| compound | system | theory | remark | transition level above valence band of Si0.75Ge0.25 (+1/-1) [eV] |
|---|---|---|---|---|
| a Si dangling bond (backed by three Si) with added S near the interface of SiO2 on Si0.75Ge0.25(001) strained to Si | 0.8 Å into the Si0.75Ge0.25 from interface 2 | HSE | one site in one model; a lower structure may be missing; the passivant also bonds to other atoms; the defect moves or rebonds away from this site; its depth differs with its charge; this method missed its lab check | 0.74 |